DFT results

We ran B3LYP-D4/C-PCM on the fourth transition state in the aqueous cleavage of the Si-N bond of Si(NH2)(OH)2-NH2 (a cluster model of silicon nitride) by water (helped by H3PO4) (3 further explicit waters, etchant at 1 mol/L, associative path; at this point: Si-N breaks) and found that its d(Si–N) for the bond to the leaving group is 2.816 Å and its imaginary frequency magnitude is 141 1/cm. We ran r2SCAN+rVV10 on Mo3 cluster on Al(111) (remark: this method missed its lab check; reactions weren't searched for, so a lower one may exist) and found that its energy difference E(surface bonds broken) − E(lowest intact form) is -2.17 eV. We ran r2SCAN on r2SCAN+rVV10 geometries on a substrate-free HfO2 film with a thickness of 12 cation layers, cut parallel to the (010) plane of the polar Pca21 crystal (polar axis c, bare) (remark: not checked against measurements) and found that its surface formation energy (mean of both faces) is 2.08 J m-2, its energy with respect to the bulk monoclinic (P21/c) phase is 346.3 meV per cation, its total energy of the corresponding bulk phase relative to the bulk m-phase (P21/c) is 61.7 meV per cation and its size of the vacuum-level shift from one face to the other is 0.00 eV. We ran HSE06 ΔSCF on r2SCAN geometries on an In atom (with a share of the trapped electrons; neighbours O at 2.13, 2.20, 2.25 and 2.26 Å; nearest metal In at 2.97 Å; 1.69 Å from the defect) at an O vacancy (charge 0; the missing O was bonded to 2 In and 1 Zn; nearest metals In at 1.7 Å, Zn at 1.7 Å, In at 1.8 Å, Zn at 3.4 Å and Zn at 3.5 Å) in amorphous In-Zn-O with In:Zn = 1:1 (remark: not checked against measurements; a learned potential made the glass) and found that its In 3d binding energy relative to the average for indium in the defect-free film is -0.29 eV. We ran ωB97M-V//ωB97X-D3(BJ) on the vapor-phase elimination of atomic Br from ZrCl2Br2 to give ZrCl2Br (remark: not checked against measurements) and found that its 0 K bond dissociation energy is 4.08 eV. When Co(iPr-amd) adsorbed on Co(0001) (iPr-amd: N,N'-diisopropylacetamidinate) is calculated with RPBE//rev-vdW-DF2 (remark: the same calculation in rev-vdW-DF2 missed its lab check), the E_f (vs. Co(s), CH4(g), NH3(g), H2(g)) is 9.87 eV. We ran ωB97X-D3(BJ) on the gas-phase oxidative addition Ir(acac)(cod) + NH3 → IrH(acac)(NH2)(cod) (acac: acetylacetonate, cod: 1,5-cyclooctadiene) (remark: a species has a lower, rearranged form) and found that its Δ_rS(298 K, 1 bar) is -154.4 J/(mol K) and its zero-point energy difference (products minus reactants) is 7.0 kJ mol⁻¹. When the Au_Si defect in beta-Si3N4 (space group P6_3/m) (charge -2, spin 1/2, about C1 symmetry, nucleus: N with 2 Si at 1.65 Å and 1 Au at 2.06 Å, 2.06 Å from the atom with the most spin) is calculated with HSE06 hybrid DFT, the a_iso(¹⁴N) is 4.96 MHz, the axial part b of the ¹⁴N hyperfine interaction (A∥ = a_iso + 2b) is 3.51 MHz, the C_Q(¹⁴N) is -1.27 MHz, the quadrupole asymmetry parameter is 0.50, the atomic spin population (Voronoi partitioning) is 0.061 electrons and the PAW-sphere s spin population of the atom is 0.002 electrons. We ran a collision-limit estimate on r2SCAN-D4//PBE0-D3(BJ) on the gas-phase reaction Sc(vinyl)3 → Sc(vinyl)2 + vinyl (remark: not checked against measurements) and found that its maximum possible log10 k∞ at 200 °C, k∞ in s⁻¹ is -17.6, its maximum possible log10 k∞ at 300 °C, k∞ in s⁻¹ is -11.2 and its maximum possible log10 k∞ at 400 °C, k∞ in s⁻¹ is -6.8. When the Mg_Sn defect in cassiterite (SnO2) (charge -1, spin 1/2, about Cs symmetry, nucleus: Mg with 6 O at 2.02 to 2.20 Å, part of the defect, 2.2 Å from the atom with the most spin) is calculated with HSE06 hybrid DFT (remark: the isotropic part lacks core polarization), the isotropic part of the ²⁵Mg hyperfine tensor is 1.53 MHz and the dipolar hyperfine constant b(²⁵Mg) with A∥ = a + 2b is -0.25 MHz. We ran r2SCAN meta-GGA on an unsupported Ø 0.59 nm nanowire with [111] axial orientation, made of PtAl (space group P2_13) (16 atoms per repeat, as Al8Pt8) (remark: partly reconstructed from the ideal cut) and found that its g(E_F), electronic density of states per atom at the Fermi level is 0.530 states/(eV atom). We ran PBE0-D3(BJ)//ωB97X-D3(BJ) on the gas-phase electron-impact dissociative ionization SiN + e⁻ → N⁺ + Si + 2e⁻ (parent molecule: silicon mononitride) (remark: not checked against measurements) and found that its 0 K thermochemical limit for the reaction is 19.10 eV.